crystal, symmetry, case, method, mean atomic volume [Å³ per atom]
Cu2GaBSe4, I-4, -, PBEsol, 18.9
Ag2BiGaSe4, I-4, -, LDA, 26.6
KLi2LaAs2, C2/m, -, HSE06, 24.7
ordered Zr0.5Hf0.5Ru, P4/mmm, -, HSE06, 17.0
ScPdGa, P-6m2, -, r2SCAN, 17.4
silicon ditelluride, Ibam, under an applied pressure of 6 GPa, rVV10, 27.3
ScPd2Mg2, P-3m1, -, PET-OMAD-S (machine-learned potential), 19.1
InAu2Sb, Pm, +0.75% uniaxial strain along [010], r2SCAN, 22.2